non-crystalline In–Ga–Zn oxide with [In]:[Ga]:[Zn] = 4:2:3, Ga atom (with a share of the trapped electrons; neighbours O at 1.84, 1.90 and 2.01 Å; nearest metal Zn at 2.54 Å; 1.53 Å from the defect) at an O vacancy (charge 0; the missing O was bonded to 1 In, 1 Ga and 1 Zn; nearest metals Ga at 1.5 Å, Zn at 1.6 Å, In at 2.1 Å, In at 3.2 Å and In at 3.4 Å); r²SCAN (remark: such values missed their lab check; a learned potential made the glass); ⁷¹Ga NMR quadrupolar coupling parameter C_Q: -25.4 MHz; electric-field-gradient (EFG) asymmetry η: 0.77
amorphous InGaZnO4 of low density (5.53 g/cm³), Ga atom (bonded to 4 O at 1.84 to 1.87 Å), defect-free, quenched sample 2; r²SCAN (remark: such values missed their lab check; a learned potential made the glass); ⁷¹Ga NMR quadrupolar coupling parameter C_Q: -10.0 MHz; electric-field-gradient (EFG) asymmetry η: 0.50
a-Ga-Zn-O (cation ratio Ga:Zn = 2:1), Ga atom (bonded to 4 O; 3.62 Å from the defect) at an O vacancy holding two H (charge +2; as one H on metal and a hydroxyl; the missing O was bonded to 3 Ga; nearest metals Ga at 1.6 Å, Ga at 2.0 Å, Ga at 2.3 Å, Zn at 3.1 Å and Ga at 3.2 Å); r²SCAN (remark: such values missed their lab check; a learned potential made the glass); ⁷¹Ga NMR quadrupolar coupling parameter C_Q: -10.1 MHz; electric-field-gradient (EFG) asymmetry η: 0.81
non-crystalline In–Ga–Zn oxide with [In]:[Ga]:[Zn] = 3:1:2, Ga atom (bonded to 5 O; 3.66 Å from the defect) at interstitial H (charge -1; as H on metal; nearest metals In at 1.7 Å, Zn at 2.4 Å, Zn at 2.4 Å, Zn at 2.5 Å and In at 2.8 Å); LAK on r2SCAN geometries (remark: such values missed their lab check; a learned potential made the glass; usually not the lowest form at this charge; the sign means little, as η is near 1); ⁷¹Ga NMR quadrupolar coupling parameter C_Q: 9.6 MHz
non-crystalline In–Ga–Zn oxide with [In]:[Ga]:[Zn] = 1:2:1, Ga atom (bonded to 4 O; 2.78 Å from the defect) at interstitial H (charge +1; as a hydroxyl; nearest metals Ga at 2.4 Å, Zn at 2.7 Å, In at 2.7 Å, Ga at 2.8 Å and In at 3.0 Å); r²SCAN (remark: such values missed their lab check; a learned potential made the glass); ⁷¹Ga NMR quadrupolar coupling parameter C_Q: 14.3 MHz; electric-field-gradient (EFG) asymmetry η: 0.76
a-Ga-Zn-O (cation ratio Ga:Zn = 1:2), Ga atom (bonded to 4 O; 3.49 Å from the defect) at interstitial H (charge +1; as a hydroxyl; nearest metals Zn at 2.5 Å, Zn at 2.7 Å, Zn at 2.8 Å, Ga at 2.8 Å and Ga at 3.1 Å); LAK on r2SCAN geometries (remark: such values missed their lab check; a learned potential made the glass; includes a lasting rearrangement of the glass; the sign means little, as η is near 1); ⁷¹Ga NMR quadrupolar coupling parameter C_Q: -27.2 MHz
amorphous Ga2O3, Ga atom (bonded to 4 O; 3.79 Å from the defect) at interstitial H (charge -1; as a hydroxyl; nearest metals Ga at 2.0 Å, Ga at 2.5 Å, Ga at 2.5 Å, Ga at 3.1 Å and Ga at 3.7 Å); LAK on r2SCAN geometries (remark: such values missed their lab check; a learned potential made the glass; metals trap two of the electrons, and in HSE06 such forms are almost never as stable as charge +1); ⁷¹Ga NMR quadrupolar coupling parameter C_Q: -17.0 MHz
a-Ga-Zn-O (cation ratio Ga:Zn = 1:5), Ga atom (bonded to 4 O at 1.83 to 1.90 Å) (the lower in coupling of 2 such), melt-quench model no. 2, without defects; r²SCAN (remark: such values missed their lab check; a learned potential made the glass; the sign means little, as η is near 1); ⁷¹Ga NMR quadrupolar coupling parameter C_Q: -10.9 MHz; electric-field-gradient (EFG) asymmetry η: 0.90
amorphous In-Ga-Zn oxide (In:Ga:Zn = 1:4:1), Ga atom (bonded to 4 O; 3.99 Å from the defect) at an O vacancy holding one H (charge -1; as H on metal; the missing O was bonded to 3 Ga; nearest metals Ga at 1.8 Å, Ga at 2.0 Å, Ga at 2.3 Å, In at 2.8 Å and Ga at 2.9 Å); r²SCAN (remark: such values missed their lab check; a learned potential made the glass; metals trap two of the electrons, and in HSE06 such forms are almost never as stable as charge +1; includes a lasting rearrangement of the glass); ⁷¹Ga NMR quadrupolar coupling parameter C_Q: -9.2 MHz; electric-field-gradient (EFG) asymmetry η: 0.71
a-In-Ga-O (cation ratio In:Ga = 1:5), Ga atom (bonded to 4 O at 1.84 to 1.90 Å), melt-quench model no. 1, without defects; LAK on r2SCAN geometries (remark: such values missed their lab check; a learned potential made the glass); ⁷¹Ga NMR quadrupolar coupling parameter C_Q: 20.5 MHz
non-crystalline In–Ga–Zn oxide with [In]:[Ga]:[Zn] = 1:3:6, Ga atom (bonded to 4 O; 2.83 Å from the defect) at an O vacancy (charge +2; the missing O was bonded to 1 Ga and 3 Zn; nearest metals Zn at 2.0 Å, Zn at 2.5 Å, Zn at 2.7 Å, Ga at 2.8 Å and Ga at 3.1 Å); r²SCAN (remark: such values missed their lab check; a learned potential made the glass; includes a lasting rearrangement of the glass); ⁷¹Ga NMR quadrupolar coupling parameter C_Q: 22.0 MHz; electric-field-gradient (EFG) asymmetry η: 0.81
amorphous In-Ga-Zn oxide (In:Ga:Zn = 2:2:1), Ga atom (bonded to 4 O at 1.84 to 1.95 Å), defect-free, quenched sample 7; HSE06 on r2SCAN geometries (remark: such values missed their lab check; a learned potential made the glass); ⁷¹Ga NMR quadrupolar coupling parameter C_Q: 18.6 MHz